The (001) surface plane of monoclinic SrLa2SnO6 (P2_1/c) (9.0 Å film) was studied in GGA-PBEsol, where its E_vac − E_VBM equals 5.09 eV.